We ran LAK on r2SCAN geometries on an O atom (neighbours Ga at 1.81 Å (which has 4 O), Zn at 1.93 Å (5 O), In at 2.20 Å (4 O); 2.78 Å from the defect) at interstitial H (charge -1; as H on metal; nearest metals In at 1.8 Å, In at 2.8 Å, Ga at 3.0 Å, Zn at 3.2 Å and In at 3.3 Å) in reduced-density amorphous InGaZnO₄ (ρ = 5.24 g cm⁻³) (remark: such values missed their lab check; a learned potential made the glass; usually not the lowest form at this charge; includes a lasting rearrangement of the glass) and found that its ¹⁷O quadrupolar coupling constant C_Q is 4.02 MHz and its η (EFG) is 0.82.